DFT results

Within PBEsol on HSE06 geometries, Ru on Ge's site in rutile GeO2 [P42/mnm] (charge 0, spin 1, about D2h symmetry, nucleus: O with 3 Ge at 1.88 to 1.91 Å, 3.93 Å from the atom with the most spin, mean of 8 alike) is found to have a ¹⁷O isotropic hyperfine coupling constant of -1.17 MHz, an axial component of the ¹⁷O hyperfine tensor, (A∥ − A$_{iso}$)/2 of -0.50 MHz, an eQV_zz/h at the ¹⁷O nucleus of 7.77 MHz and an atomic spin population (Voronoi partitioning) of 0.005 electrons. Within DFT-HSE06, Hf on Si's site next to S on O's site in α-quartz SiO2 [P3221] (charge +1, spin 1/2, about C1 symmetry, nucleus: O with 2 Si at 1.60 to 1.62 Å, 3.05 Å from the atom with the most spin, the lower in isotropic coupling's size of 2 such) is found to have a ¹⁷O isotropic hyperfine coupling constant of -2.21 MHz, an axial component of the ¹⁷O hyperfine tensor, (A∥ − A$_{iso}$)/2 of -4.09 MHz, an eQV_zz/h at the ¹⁷O nucleus of -5.32 MHz, an asymmetry parameter η of 0.30, an atomic spin population (Voronoi partitioning) of 0.023 electrons and an atomic p spin population ρ$_{p}$ (PAW sphere) of 0.019 electrons. Within PBEsol on HSE06 geometries, a defect pair of a Ge-for-La substitution and the O self-interstitial (Ge$_\text{La}$–O$_\text{i}$) in A-type lanthana (charge +2, spin 1/2, about C1 symmetry, nucleus: O with 4 La at 2.35 to 2.41 Å and 1 O at 2.57 Å, 2.57 Å from the atom with the most spin) is found to have a ¹⁷O isotropic hyperfine coupling constant of -6.14 MHz, an axial component of the ¹⁷O hyperfine tensor, (A∥ − A$_{iso}$)/2 of -10.6 MHz and an atomic spin population (Voronoi partitioning) of 0.068 electrons. Within DD-PBE0 on HSE06 geometries, a defect pair of a La-for-Hf substitution and a Si-on-Hf antisite defect (La$_\text{Hf}$–Si$_\text{Hf}$) in zircon-type hafnium silicate (charge -2, spin 1/2, about C1 symmetry, nucleus: O with 1 Si at 1.59 Å and 1 Hf at 2.09 Å, 2.66 Å from the atom with the most spin) is found to have a ¹⁷O isotropic hyperfine coupling constant of -81.0 MHz, an axial component of the ¹⁷O hyperfine tensor, (A∥ − A$_{iso}$)/2 of -6.19 MHz, an eQV_zz/h at the ¹⁷O nucleus of -2.65 MHz and an atomic spin population (Voronoi partitioning) of 0.061 electrons. A Bi-for-Ga substitution (Bi$_\text{Ga}$) in monoclinic gallium(III) oxide (charge +1, spin 1/2, on the Ga site with 6 O at a mean 2.00 Å, about Cs symmetry, nucleus: O with 3 Ga at 1.89 to 2.12 Å and 1 Bi at 2.25 Å, 2.25 Å from the atom with the most spin, mean of 2 alike) was studied in r2SCAN on HSE06 geometries (remark: in a test radical the isotropic part was over 25% off the all-electron value), where its ¹⁷O isotropic hyperfine coupling constant equals -49.6 MHz and its axial component of the ¹⁷O hyperfine tensor, (A∥ − A$_{iso}$)/2 equals -15.2 MHz. Within DFT-HSE06, a defect pair of a F-for-O substitution and a Ge-for-Al substitution (F$_\text{O}$–Ge$_\text{Al}$) in alpha-aluminum oxide (charge -1, spin 1/2, about C1 symmetry, nucleus: O with 3 Al at 1.77 to 1.87 Å, 2.72 Å from the atom with the most spin) (remark: this charge is never the stable one) is found to have a ¹⁷O isotropic hyperfine coupling constant of -40.8 MHz, an axial component of the ¹⁷O hyperfine tensor, (A∥ − A$_{iso}$)/2 of -5.10 MHz, an eQV_zz/h at the ¹⁷O nucleus of 3.46 MHz, an asymmetry parameter η of 0.62, an atomic spin population (Voronoi partitioning) of 0.046 electrons and a s-orbital spin population in the atom's PAW sphere of 0.004 electrons. Within PBEsol on HSE06 geometries, a defect pair of a Nb-for-Hf substitution and a Si-for-Hf substitution (Nb$_\text{Hf}$–Si$_\text{Hf}$) in monoclinic hafnia (charge 0, spin 1/2, about C1 symmetry, nucleus: O with 1 Nb at 2.01 Å and 2 Hf at 2.15 to 2.18 Å, 2.01 Å from the atom with the most spin) is found to have a ¹⁷O isotropic hyperfine coupling constant of 3.24 MHz, an axial component of the ¹⁷O hyperfine tensor, (A∥ − A$_{iso}$)/2 of -2.89 MHz, an eQV_zz/h at the ¹⁷O nucleus of -0.96 MHz and an atomic spin population (Voronoi partitioning) of 0.022 electrons. Within r2SCAN on HSE06 geometries, Mn on Ga's site in InGaZnO4 [P2/m] (Ga and Zn ordered in rows, charge -1, spin 5/2, about Cs symmetry, nucleus: O with 1 Mn at 2.08 Å and 3 In at 2.15 to 2.18 Å, 2.08 Å from the atom with the most spin) (remark: in a test radical the isotropic part was over 25% off the all-electron value) is found to have a ¹⁷O isotropic hyperfine coupling constant of -9.71 MHz and an axial component of the ¹⁷O hyperfine tensor, (A∥ − A$_{iso}$)/2 of -0.77 MHz. Within PBEsol on HSE06 geometries, a defect pair of a N-for-O substitution and an O monovacancy (N$_\text{O}$–V$_\text{O}$) in cubic yttria (charge +2, spin 1/2, about C1 symmetry, nucleus: O with 4 Y at 2.16 to 2.35 Å, 3.13 Å from the atom with the most spin) is found to have a ¹⁷O isotropic hyperfine coupling constant of -0.71 MHz, an axial component of the ¹⁷O hyperfine tensor, (A∥ − A$_{iso}$)/2 of -1.95 MHz, an eQV_zz/h at the ¹⁷O nucleus of -1.02 MHz and an atomic spin population (Voronoi partitioning) of 0.015 electrons. Within DD-PBE0 on HSE06 geometries, an Ag-for-Ti substitution (Ag$_\text{Ti}$) in tetragonal STO (charge -2, spin 1/2, about Ci symmetry, nucleus: O with 1 Ti at 1.84 Å, 1 Ag at 2.07 Å and 4 Sr at 2.61 to 2.94 Å, 2.07 Å from the atom with the most spin, mean of 2 alike) (remark: some of the distortion may be the host's own) is found to have a ¹⁷O isotropic hyperfine coupling constant of -71.9 MHz, an axial component of the ¹⁷O hyperfine tensor, (A∥ − A$_{iso}$)/2 of -19.3 MHz, an eQV_zz/h at the ¹⁷O nucleus of -3.31 MHz and an atomic spin population (Voronoi partitioning) of 0.117 electrons. Rh on Hf's site in HfZrO4 [Pc] (polar orthorhombic phase, Hf and Zr in alternate (001) planes, charge -2, spin 1/2, about C1 symmetry, nucleus: O with 2 Zr at 2.05 to 2.17 Å and 1 Hf at 2.09 Å, 2.64 Å from the atom with the most spin) was studied in PBEsol on HSE06 geometries, where its ¹⁷O isotropic hyperfine coupling constant equals -22.7 MHz, its axial component of the ¹⁷O hyperfine tensor, (A∥ − A$_{iso}$)/2 equals -5.05 MHz and its atomic spin population (Voronoi partitioning) equals 0.039 electrons. A defect pair of a N-for-O substitution and a Na-for-Mg substitution (N$_\text{O}$–Na$_\text{Mg}$) in rock-salt magnesium oxide (charge -1, spin 1/2, about C4v symmetry, nucleus: O with 5 Mg at 2.00 to 2.09 Å and 1 Na at 2.22 Å, 3.11 Å from the atom with the most spin, mean of 4 alike) was studied in PBEsol on HSE06 geometries, where its ¹⁷O isotropic hyperfine coupling constant equals -1.88 MHz, its axial component of the ¹⁷O hyperfine tensor, (A∥ − A$_{iso}$)/2 equals -3.05 MHz, its eQV_zz/h at the ¹⁷O nucleus equals 1.17 MHz and its atomic spin population (Voronoi partitioning) equals 0.018 electrons.